DFT results

When Y2NiZn [P21/m] is calculated with PBEsol, the formation energy from the elements is -0.4 eV atom⁻¹.
We ran evGW0@r2SCAN on LiVRuSi [F$\bar{4}$3m] (same cell size and shape as LiTaRuSi) and found that its calculated E$_g$ (direct) is 1.362 eV.
When MgAl$_2$GeO$_6$ [R$\bar{3}$] is calculated with PBEsol, the electron effective mass is 0.41 mₑ.
We ran HSE06 on Sr3TiFe2O9 [P4/mmm] (+0.8% uniaxial strain along [110]) and found that its maximum local spin moment is 3.693 Bohr magnetons.
When Gd$_3$HfO [P$\bar{4}$m2] is calculated with r2SCAN, the DOS within ~0.4 eV of E$_F$ is 0.796 states/eV per atom, the Voigt–Reuss–Hill shear modulus is 42.44 GPa, the Hill Young's modulus E$_H$ is 105.4 GPa, the elastic tensor component C$_{11}$ is 103.4 GPa, the elastic tensor component C$_{12}$ is 45.54 GPa and the elastic tensor component C$_{13}$ is 50.99 GPa.
We ran HISS on C$_6$H$_4$N$_2$O$_4$ [P2$_1$/c] and found that its calculated E$_g$ (direct) is 3.590 eV and its median optical transition energy is 7.129 eV.
When Cd$_2$HgS$_3$ [I4/mmm] is calculated with SevenNet-l3i5 (machine-learned potential), the cell volume per atom is 21 Å³ per atom.
We ran r2SCAN on TiNbCu$_4$Al$_2$ [P4/mmm] ((001) in-plane biaxial strain of -1%) (remark: doubtful) and found that its E$_{strain}$ is 1.597 meV atom⁻¹.
When zinc-blende MgTe (under an applied pressure of 1.5 GPa) is calculated with HSE06, the lattice parameter a is 6.379 angstrom, the ρ$_{calc}$ is 3.888 g/cc, the average nearest-neighbour interatomic distance is 2.762 angstrom, the distance from tellurium to the closest atom in its first coordination shell is 2.762 angstrom, the longest Te bond length in the first coordination shell is 2.762 angstrom and the volumetric change is -3.646 %. Experimentally, MgTe (wurtzite, P63mc) at ambient pressure has a density of 3.86 g/cm³ (calculated (X-ray) density). Experimentally, MgTe (zincblende, F-43m) at ambient pressure has a = 6.42 Å.
We ran PBEsol on Ba$_2$RuCdO$_6$ [Fm$\bar{3}$m] and found that its min. optical phonon freq. at Γ (imag. as negative) is -88.43 cm-1.
We ran r2SCAN on SrTa$_2$O$_6$ [P4/mmm] (remark: doubtful) and found that its harmonic mean of the directional hole effective masses is 1.441 mₑ.
When Sr2LaRuO6 [P-1] is calculated with HSE06, the calculated band gap E$_g$ is 2.3 eV.
When Pb4ZnSeTe4 [I4/mmm] is calculated with SevenNet-l3i5 (machine-learned potential), the bulk modulus is 25 GPa.
When Ba2Si3O8 [P21] (+1.5% biaxial strain in the (001) plane, other dimensions held) is calculated with PET-OMAD-S (machine-learned potential), the E$_{strain}$ is 2.639 meV atom⁻¹ and the mean biaxial stress (tension positive) is 1.714 GPa.
When Pd$_2$PtCd$_2$S$_8$ [C2/m] is calculated with PBEsol (remark: doubtful), the electron effective mass is 0.61 mₑ.
When In3Te4 [R-3m] (-1.5% uniaxial strain along [0001]) is calculated with r2SCAN+D3(BJ), the cell volume per atom is 31 Å³ per atom.
We ran AM05 on SrSnS$_2$ [R$\bar{3}$m] and found that its cell volume per atom is 26 Å³ per atom.
When Rh$_4$CuAl$_3$ [Pmmm] is calculated with r2SCAN, the longest Rh bond length in the first coordination shell is 2.996 angstrom.
When CsNa$_2$TaSe$_4$ [I$\bar{4}$2m] (same cell size and shape as CsNa$_2$VSe$_4$) is calculated with HSE06, the calculated E$_g$ (direct) is 2.938 eV.
We ran PBEsol on La$_3$Cu$_3$Sb$_4$ [I$\bar{4}$3d] ((110) in-plane biaxial strain of +1.5%) and found that its calculated E$_g$ (direct) is 0.237 eV.
We ran PBEsol on AgRa$_2$ReO$_6$ [Fm$\bar{3}$m] and found that its ν (Hill average) is 0.376, its polycrystalline longitudinal sound velocity is 3.910 km s⁻¹, its aggregate shear-wave velocity V$_S$ is 1.743 km s⁻¹ and its elastic Debye temperature θ$_D$ is 236.1 K.
We ran r2SCAN on Ge$_6$Se$_5$Te [C2/m] and found that its distance from selenium to the closest atom in its first coordination shell is 2.560 angstrom and its longest Se bond length in the first coordination shell is 3.255 angstrom.
We ran r2SCAN+D3(BJ) on V2Sn3S6Se4 [P3m1] (+3% uniaxial strain along [11-20], other dimensions held) and found that its net magnetic moment μ is 0.1 μ_B/atom.
When NiIn2O4 [Imma] is calculated with PBEsol, the maximum local spin moment is 1.515 Bohr magnetons.
We ran HSE06 on C$_4$H$_7$BrINTe$_2$ [Cc] and found that its calculated E$_g$ (direct) is 2.775 eV and its harmonic mean of the directional hole effective masses is 2.330 mₑ.
When VGe$_2$ [P6$_2$22] is calculated with r2SCAN, the bulk modulus is 147 GPa.
When SnO$_2$ [P$\bar{3}$m1] is calculated with rev-vdW-DF2, the formation energy from the elements is -1.6 eV atom⁻¹. In the lab, SnO2 (tetragonal, P42/mnm) shows a formation enthalpy of -580.7 kJ/mol (298 K).
When FeBi3O7 [C2221] is calculated with PBEsol+DMFT (remark: not the ground state), the largest local d moment surviving at long times in the paramagnet is 3.015 Bohr magnetons and the largest unscreened (instantaneous) d-shell local moment is 3.260 Bohr magnetons.
We ran PET-OMat-S+D3(BJ) (machine-learned potential) on ZrSn$_3$Se$_8$ [P$\bar{3}$m1] and found that its cell volume per atom is 26 Å³ per atom.
When MgZrCo$_2$ [Fm$\bar{3}$m] is calculated with r2SCAN, the lattice parameter a is 6.122 angstrom, the ρ$_{calc}$ is 6.755 g/cc and the average nearest-neighbour interatomic distance is 2.651 angstrom.
We ran LDA on Pt$_2$Re$_2$Se$_5$Te$_3$ [P3m1] and found that its net magnetic moment μ is 0.0 μ_B/atom.
When UFeAs$_2$ [P4/nmm] is calculated with PBEsol, the DOS within ~0.2 eV of E$_F$ is 1.494 states/eV per atom, the spin polarization near E$_F$ is 21.43 % and the maximum local spin moment is 0.412 Bohr magnetons.